First-principles data

wolframite-type nickel tungstate, +3% [010] uniaxial strain by HSE06 → distance from O to its farthest first-shell neighbor 2.137 Å, mean transverse normal strain -0.905 %
Li2SiO3 [Cmc21], +2.4% uniaxial strain along [010] by GGA-PBEsol → distance from O to its farthest first-shell neighbor 1.695 Å, mean transverse normal strain -0.566 %